Task: estimate the r²SCAN+rVV10 result for the Tl4SiCS6 (1-20) surface (space group P-1, No. 2).
Answer: E_surf 0.24 J/m²

Q: What does r2SCAN give for the Gd8Si4O19 (100) surface (space group P1, No. 1)?
A: The E_surf is 0.86 J/m².

Task: estimate the r2SCAN result for the (31-1) surface of Er2Pt9Ga3 (space group C2/c).
Answer: E_surf 1.73 J/m²

Task: estimate the r2SCAN result for the (310) facet of Nb3Ni6Al2 intermetallic (space group Im-3m, No. 229) (NM calculation).
Answer: E_surf 2.56 J/m²

Task: estimate the r²SCAN+D4 result for the Nb2Sb3S4 (001) surface (space group P2_1/m, No. 11).
Answer: E_surf 0.30 J/m²

Task: estimate the r2SCAN result for the (01-11) surface of wurtsalt ZnZrN2 (space group P3m1).
Answer: E_surf 1.40 J/m²

Q: What does r2SCAN give for the (110) facet of AcVO4 (actinium vanadium oxide) (space group P2_1/c, No. 14)?
A: The E_surf is 0.55 J/m².

Task: estimate the r²SCAN+rVV10 result for the Ba2CaB2N4 (001) surface (space group Cmmm, No. 65) (remark: may be polar).
Answer: E_surf 0.89 J/m²